First-principles data

| formula | symmetry | method | volume [Å³/atom] |
|---|---|---|---|
| IrRu$_{5}$ | P4/mmm | r2SCAN meta-GGA | 13.7 |